4H-carborundum (space group P63mc), Ir substitutional on Si, 4H phase, 1×10²⁰ cm⁻³ defects on Si h sites, charge state +1, without free-carrier scattering, orientationally averaged | HSE06 (partly with r2SCAN force constants) + T-matrix and Boltzmann transport (remark: the same calculation in r2SCAN missed its lab check on dopants that give free carriers; the defect's scattering is probably a little low; from a small supercell, whose images affect the defect strongly) | lattice thermal conductivity at 200 K: 191 W/(m K) | lattice thermal conductivity at 400 K: 118 W/(m K) | lattice thermal conductivity at 600 K: 87.5 W/(m K)
cubic carbon (C) (space group Fd-3m), substitutional Fe, charge q = 0, n_def = 1×10²⁰ cm⁻³ | HSE06 (partly with r2SCAN force constants) + T-matrix and Boltzmann transport (remark: the same calculation in r2SCAN missed its lab check; from a small supercell, whose images affect the defect strongly) | lattice thermal conductivity at 200 K: 1190 W/(m K) | lattice thermal conductivity at 400 K: 581 W/(m K) | lattice thermal conductivity at 600 K: 491 W/(m K)